CoNi6Sn (P-6m2) was studied in DFT-r2SCAN, where its plasma frequency equals 4.23 eV, its rms Fermi velocity equals 2.71 ×10⁵ m/s, its resistivity times mean free path equals 11.3 ×10⁻¹⁶ Ω m², its lowest plasma frequency equals 3.90 eV, its highest plasma frequency equals 4.81 eV and its resistivity times mean free path along best axis equals 9.70 ×10⁻¹⁶ Ω m².

Ga$_{15}$In$_{2}$Zn$_{2}$ (R$\bar{3}$m, no. 166) was studied in DFT-r2SCAN, where its plasma frequency equals 5.88 eV, its rms Fermi velocity equals 8.25 ×10⁵ m/s, its resistivity times mean free path equals 12.4 ×10⁻¹⁶ Ω m², its lowest plasma frequency equals 5.66 eV, its highest plasma frequency equals 6.31 eV and its resistivity times mean free path along best axis equals 11.5 ×10⁻¹⁶ Ω m².

Ga$_{4}$Zn (P4/mmm, no. 123) was studied in DFT-r2SCAN, where its plasma frequency equals 8.28 eV, its rms Fermi velocity equals 11.5 ×10⁵ m/s, its resistivity times mean free path equals 8.73 ×10⁻¹⁶ Ω m², its lowest plasma frequency equals 7.69 eV, its highest plasma frequency equals 9.35 eV and its resistivity times mean free path along best axis equals 6.93 ×10⁻¹⁶ Ω m².

Y$_{2}$H$_{2}$S (P$\bar{3}$m1, no. 164) was studied in DFT-r2SCAN, where its plasma frequency equals 3.53 eV, its rms Fermi velocity equals 7.21 ×10⁵ m/s, its resistivity times mean free path equals 28.9 ×10⁻¹⁶ Ω m², its lowest plasma frequency equals 3.28 eV, its highest plasma frequency equals 3.99 eV and its resistivity times mean free path along best axis equals 24.5 ×10⁻¹⁶ Ω m².

Within DFT-r2SCAN, Co$_{6}$Y$_{12}$Sb (Im$\bar{3}$, no. 204) is found to have a plasma frequency of 1.13 eV, a rms Fermi velocity of 1.57 ×10⁵ m/s, a resistivity times mean free path of 68.1 ×10⁻¹⁶ Ω m² and a spin polarisation of current of 90 %.

Within DFT-r2SCAN, AlZn$_{2}$Cu$_{8}$ (Immm, no. 71) is found to have a plasma frequency of 7.61 eV, a rms Fermi velocity of 9.46 ×10⁵ m/s, a resistivity times mean free path of 8.40 ×10⁻¹⁶ Ω m², a lowest plasma frequency of 7.22 eV, a highest plasma frequency of 7.81 eV and a resistivity times mean free path along best axis of 7.97 ×10⁻¹⁶ Ω m².

Within DFT-r2SCAN, VPu$_{2}$Na$_{3}$Se$_{6}$ (C2/m, no. 12) is found to have a plasma frequency of 0.37 eV, a rms Fermi velocity of 1.09 ×10⁵ m/s, a resistivity times mean free path of 433 ×10⁻¹⁶ Ω m², a lowest plasma frequency of 0.14 eV, a highest plasma frequency of 0.56 eV and a resistivity times mean free path along best axis of 198 ×10⁻¹⁶ Ω m².

Ni$_{2}$FeScC (P4/mmm, no. 123) was studied in DFT-r2SCAN, where its plasma frequency equals 3.23 eV, its rms Fermi velocity equals 3.10 ×10⁵ m/s, its resistivity times mean free path equals 15.2 ×10⁻¹⁶ Ω m², its lowest plasma frequency equals 3.02 eV, its highest plasma frequency equals 3.33 eV and its resistivity times mean free path along best axis equals 15.1 ×10⁻¹⁶ Ω m².

Ag3HfF8 (Pm-3m) was studied in DFT-r2SCAN, where its plasma frequency equals 0.88 eV, its rms Fermi velocity equals 0.78 ×10⁵ m/s, its resistivity times mean free path equals 52.6 ×10⁻¹⁶ Ω m² and its spin polarisation of current equals -100 %.

Within DFT-r2SCAN, Pd$_{3}$Sc$_{2}$Si (P6$_{3}$/mmc, no. 194) is found to have a plasma frequency of 3.10 eV, a rms Fermi velocity of 3.61 ×10⁵ m/s, a resistivity times mean free path of 20.4 ×10⁻¹⁶ Ω m², a lowest plasma frequency of 2.39 eV, a highest plasma frequency of 4.17 eV and a resistivity times mean free path along best axis of 13.7 ×10⁻¹⁶ Ω m².

Within r2SCAN+rVV10, Ba7Sb3O2 (I4/mmm) is found to have a plasma frequency of 1.79 eV, a rms Fermi velocity of 3.20 ×10⁵ m/s, a resistivity times mean free path of 51.4 ×10⁻¹⁶ Ω m², a lowest plasma frequency of 1.19 eV, a highest plasma frequency of 2.03 eV and a resistivity times mean free path along best axis of 40.2 ×10⁻¹⁶ Ω m².

Within r2SCAN+rVV10, zirconium monotelluride (ZrTe) (P4/nmm, no. 129) is found to have a plasma frequency of 2.34 eV, a rms Fermi velocity of 4.02 ×10⁵ m/s, a resistivity times mean free path of 38.6 ×10⁻¹⁶ Ω m², a lowest plasma frequency of 1.52 eV, a highest plasma frequency of 2.66 eV and a resistivity times mean free path along best axis of 30.0 ×10⁻¹⁶ Ω m².

Within DFT-r2SCAN, LaSc3Co (Pm-3m) is found to have a plasma frequency of 2.75 eV, a rms Fermi velocity of 2.77 ×10⁵ m/s and a resistivity times mean free path of 18.9 ×10⁻¹⁶ Ω m².

Within DFT-r2SCAN, Y4PS3 (Cmmm) is found to have a plasma frequency of 5.12 eV, a rms Fermi velocity of 7.70 ×10⁵ m/s, a resistivity times mean free path of 15.3 ×10⁻¹⁶ Ω m², a lowest plasma frequency of 4.73 eV, a highest plasma frequency of 5.47 eV and a resistivity times mean free path along best axis of 13.8 ×10⁻¹⁶ Ω m².

Within DFT-r2SCAN, RhCoMn$_{2}$As$_{2}$ (Pm, no. 6) is found to have a plasma frequency of 2.08 eV, a rms Fermi velocity of 2.23 ×10⁵ m/s, a resistivity times mean free path of 29.8 ×10⁻¹⁶ Ω m², a lowest plasma frequency of 1.75 eV, a highest plasma frequency of 2.43 eV and a resistivity times mean free path along best axis of 20.5 ×10⁻¹⁶ Ω m².

DyNiB4 (I4/mmm) was studied in DFT-r2SCAN, where its plasma frequency equals 2.79 eV, its rms Fermi velocity equals 3.26 ×10⁵ m/s, its resistivity times mean free path equals 22.7 ×10⁻¹⁶ Ω m², its lowest plasma frequency equals 2.75 eV, its highest plasma frequency equals 2.86 eV and its resistivity times mean free path along best axis equals 21.5 ×10⁻¹⁶ Ω m².

Within DFT-r2SCAN, Cu$_{2}$SbSe$_{4}$ (P$\bar{4}$2m, no. 111) is found to have a plasma frequency of 2.75 eV, a rms Fermi velocity of 2.80 ×10⁵ m/s, a resistivity times mean free path of 20.2 ×10⁻¹⁶ Ω m², a lowest plasma frequency of 2.71 eV, a highest plasma frequency of 2.77 eV and a resistivity times mean free path along best axis of 20.2 ×10⁻¹⁶ Ω m².

Within DFT-r2SCAN, Al$_{3}$CrZr$_{3}$Ge$_{2}$ (P$\bar{6}$2m, no. 189) is found to have a plasma frequency of 2.07 eV, a rms Fermi velocity of 2.11 ×10⁵ m/s, a resistivity times mean free path of 28.1 ×10⁻¹⁶ Ω m², a lowest plasma frequency of 1.97 eV, a highest plasma frequency of 2.26 eV and a resistivity times mean free path along best axis of 23.5 ×10⁻¹⁶ Ω m².

Within DFT-r2SCAN, ZnIr$_{4}$B$_{3}$ (Pmmm, no. 47) is found to have a plasma frequency of 5.35 eV, a rms Fermi velocity of 6.76 ×10⁵ m/s, a resistivity times mean free path of 12.4 ×10⁻¹⁶ Ω m², a lowest plasma frequency of 3.69 eV, a highest plasma frequency of 6.39 eV and a resistivity times mean free path along best axis of 8.81 ×10⁻¹⁶ Ω m².

Y$_{8}$GeSe$_{3}$S$_{4}$ (R$\bar{3}$m, no. 166) was studied in DFT-r2SCAN, where its plasma frequency equals 3.64 eV, its rms Fermi velocity equals 5.61 ×10⁵ m/s, its resistivity times mean free path equals 22.6 ×10⁻¹⁶ Ω m², its lowest plasma frequency equals 3.32 eV, its highest plasma frequency equals 3.78 eV and its resistivity times mean free path along best axis equals 20.9 ×10⁻¹⁶ Ω m².

Within DFT-r2SCAN, V12RhGe3 (Pmmm) is found to have a plasma frequency of 2.31 eV, a rms Fermi velocity of 1.65 ×10⁵ m/s, a resistivity times mean free path of 16.7 ×10⁻¹⁶ Ω m², a lowest plasma frequency of 2.14 eV, a highest plasma frequency of 2.47 eV and a resistivity times mean free path along best axis of 14.0 ×10⁻¹⁶ Ω m².

CuRh$_{2}$Mg$_{8}$ (C2/m, no. 12) was studied in DFT-r2SCAN, where its plasma frequency equals 5.02 eV, its rms Fermi velocity equals 7.22 ×10⁵ m/s, its resistivity times mean free path equals 14.8 ×10⁻¹⁶ Ω m², its lowest plasma frequency equals 4.87 eV, its highest plasma frequency equals 5.19 eV and its resistivity times mean free path along best axis equals 14.0 ×10⁻¹⁶ Ω m².

Pt$_{3}$PdTi$_{2}$ (Cmmm, no. 65) was studied in DFT-r2SCAN, where its plasma frequency equals 3.51 eV, its rms Fermi velocity equals 3.65 ×10⁵ m/s, its resistivity times mean free path equals 17.2 ×10⁻¹⁶ Ω m², its lowest plasma frequency equals 3.00 eV, its highest plasma frequency equals 4.20 eV and its resistivity times mean free path along best axis equals 12.3 ×10⁻¹⁶ Ω m².

NiGdBC (P4/nmm, no. 129) was studied in DFT-r2SCAN, where its plasma frequency equals 3.28 eV, its rms Fermi velocity equals 5.16 ×10⁵ m/s, its resistivity times mean free path equals 26.4 ×10⁻¹⁶ Ω m², its lowest plasma frequency equals 2.95 eV, its highest plasma frequency equals 3.43 eV and its resistivity times mean free path along best axis equals 24.5 ×10⁻¹⁶ Ω m².

Pd$_{3}$Ca$_{2}$As$_{3}$ (Immm, no. 71) was studied in DFT-r2SCAN, where its plasma frequency equals 3.10 eV, its rms Fermi velocity equals 4.64 ×10⁵ m/s, its resistivity times mean free path equals 26.3 ×10⁻¹⁶ Ω m², its lowest plasma frequency equals 2.03 eV, its highest plasma frequency equals 3.70 eV and its resistivity times mean free path along best axis equals 18.7 ×10⁻¹⁶ Ω m².

Within DFT-r2SCAN, Au5SnSi (P4/mmm) is found to have a plasma frequency of 6.35 eV, a rms Fermi velocity of 9.35 ×10⁵ m/s, a resistivity times mean free path of 12.0 ×10⁻¹⁶ Ω m², a lowest plasma frequency of 5.35 eV, a highest plasma frequency of 6.79 eV and a resistivity times mean free path along best axis of 10.5 ×10⁻¹⁶ Ω m².

Zn$_{3}$Ni$_{2}$Ca (P6/mmm, no. 191) was studied in DFT-r2SCAN, where its plasma frequency equals 4.55 eV, its rms Fermi velocity equals 4.76 ×10⁵ m/s, its resistivity times mean free path equals 12.5 ×10⁻¹⁶ Ω m², its lowest plasma frequency equals 3.59 eV, its highest plasma frequency equals 6.03 eV and its resistivity times mean free path along best axis equals 8.24 ×10⁻¹⁶ Ω m².

Within DFT-r2SCAN, Ru4Al3Ge (Pmmm) is found to have a plasma frequency of 6.79 eV, a rms Fermi velocity of 5.82 ×10⁵ m/s, a resistivity times mean free path of 7.35 ×10⁻¹⁶ Ω m², a lowest plasma frequency of 6.37 eV, a highest plasma frequency of 7.06 eV and a resistivity times mean free path along best axis of 6.71 ×10⁻¹⁶ Ω m².

Hf$_{3}$AsP$_{2}$ (P6$_{3}$/mmc, no. 194) was studied in DFT-r2SCAN, where its plasma frequency equals 4.18 eV, its rms Fermi velocity equals 5.67 ×10⁵ m/s, its resistivity times mean free path equals 16.5 ×10⁻¹⁶ Ω m², its lowest plasma frequency equals 4.07 eV, its highest plasma frequency equals 4.40 eV and its resistivity times mean free path along best axis equals 15.0 ×10⁻¹⁶ Ω m².

Within DFT-r2SCAN, Al$_{2}$Ta$_{2}$Ti$_{5}$ (C2/m, no. 12) is found to have a plasma frequency of 1.84 eV, a rms Fermi velocity of 1.70 ×10⁵ m/s, a resistivity times mean free path of 27.4 ×10⁻¹⁶ Ω m², a lowest plasma frequency of 1.47 eV, a highest plasma frequency of 2.23 eV and a resistivity times mean free path along best axis of 19.5 ×10⁻¹⁶ Ω m².

Within DFT-r2SCAN, Ni$_{7}$Mn$_{2}$Y$_{3}$ (R$\bar{3}$m, no. 166) is found to have a plasma frequency of 2.27 eV, a rms Fermi velocity of 2.28 ×10⁵ m/s, a resistivity times mean free path of 24.5 ×10⁻¹⁶ Ω m², a lowest plasma frequency of 2.11 eV, a highest plasma frequency of 2.56 eV and a resistivity times mean free path along best axis of 19.5 ×10⁻¹⁶ Ω m².

Au$_{2}$Ag (I4$_{1}$/amd, no. 141) was studied in DFT-r2SCAN, where its plasma frequency equals 7.81 eV, its rms Fermi velocity equals 12.5 ×10⁵ m/s, its resistivity times mean free path equals 10.5 ×10⁻¹⁶ Ω m², its lowest plasma frequency equals 7.72 eV, its highest plasma frequency equals 7.97 eV and its resistivity times mean free path along best axis equals 9.93 ×10⁻¹⁶ Ω m².